Calculated properties

HSE12 run on CaPd2Sn, slab model of the (001) surface, about 11 Å thick (on the ordered crystal's own axes), with Sr for the outermost Ca finished: theoretical E_gap = 0.00 eV
r2SCAN run on hexagonal La3RhNi2Sn3 in No. 189, (10-10) facet, 6.4 Å film finished: theoretical E_gap = 0.00 eV
r2SCAN run on ordered Mg2In2.5Ga0.5, slab model of the (001) surface, about 14 Å thick (on the ordered crystal's own axes), with Al for the outermost In finished: theoretical E_gap = 0.00 eV
r²SCAN+SOC run on Mg2In7 in P-31m finished: theoretical E_gap = 0.00 eV
WC run on β-cristobalite silica in No. 122 finished: theoretical E_gap = 6.27 eV; vs lab value: SiO2 (amorphous, fused silica): band gap 8.9 eV
HSE06 run on tetragonal LiSrBi in No. 129 finished: theoretical E_gap = 1.18 eV
PBEsol run on orthorhombic ordered Sn0.5Si2.5C in No. 25 finished: theoretical E_gap = 0.00 eV
HSE06 run on orthorhombic Ta8Pt in No. 69, (001) facet, 20.5 Å film finished: theoretical E_gap = 0.00 eV
HSE06 run on monoclinic Ga2Al2PSb3 in No. 8 finished: theoretical E_gap = 1.08 eV
HISS run on Co2Pt2NiAl, slab model of the (010) surface, about 7 Å thick (on the ordered crystal's own axes), with Cu for the outermost Al finished: theoretical E_gap = 0.00 eV
HISS run on Ru4Ni3, (100) film, about 8 Å thick ({221} on the underlying cubic axes), with Rh for the outermost Ru finished: theoretical E_gap = 0.00 eV
HSE03 run on Pb4SnS4Se in Cm, (010) surface, 6.3 Å film finished: theoretical E_gap = 0.74 eV
HSE06 run on Cd3HgS4 in Pm finished: theoretical E_gap = 1.71 eV
HSE06 run on orthorhombic Ca2Ni in No. 62, (010) facet, 9.9 Å film finished: theoretical E_gap = 0.00 eV
HSE06 run on RaCa2Sb2 in P-3m1, (10-11) surface, 11.9 Å film finished: theoretical E_gap = 1.88 eV
r2SCAN run on rhombohedral Zr3TeSe2 in No. 155 finished: theoretical E_gap = 0.00 eV
optB88-vdW run on rhombohedral La2Pd6P in No. 166, (0001) facet, 11.3 Å film finished: theoretical E_gap = 0.00 eV
DD-RSH-CAM run on InAl3As3P in Pm finished: theoretical E_gap = 1.86 eV
PBEsol run on Cr2GaN in R3m finished: theoretical E_gap = 0.00 eV
HSE06 run on orthorhombic ordered Mg0.5Hg0.5S in No. 33, (010) facet, 12.2 Å film finished: theoretical E_gap = 2.75 eV
HSE06 run on monoclinic W7Mo5 in No. 12, (100) facet, 6.7 Å film finished: theoretical E_gap = 0.00 eV
LDA run on orthorhombic Ca6Pd5Ag in No. 65, (010) facet, 22.3 Å film finished: theoretical E_gap = 0.00 eV
HSE06 run on monoclinic La6NSe3S2 in No. 12, (010) facet, 12.3 Å film finished: theoretical E_gap = 0.00 eV
r²SCAN+SOC run on orthorhombic indium dibromide in No. 52 finished: theoretical E_gap = 2.93 eV
r2SCAN run on LaIrGe, slab model of the (001) surface, about 10 Å thick (on the ordered crystal's own axes) finished: theoretical E_gap = 0.00 eV
evGW0@PBEsol run on Cs3TeO4F in P-43m finished: theoretical E_gap = 6.66 eV
r²SCAN+rVV10 run on monoclinic Nb2CoSi2 in No. 12, (100) facet, 8.4 Å film finished: theoretical E_gap = 0.00 eV
PBEsol run on tetragonal PdCu2Al3 in No. 123 finished: theoretical E_gap = 0.00 eV
HSE06 run on SrCuSn2, slab model of the (001) surface, about 9 Å thick, with Al for the outermost Sn finished: theoretical E_gap = 0.00 eV
HISS run on cubic Mn2IrSi in No. 216, (110) facet, 4.1 Å film finished: theoretical E_gap = 0.00 eV
r²SCAN+D3(BJ) run on VPO5 in P4/nmm, sheet, 2 layers finished: theoretical E_gap = 1.81 eV
HISS run on monoclinic SrAg2Te2 in No. 15, (110) facet, 9.7 Å film finished: theoretical E_gap = 2.07 eV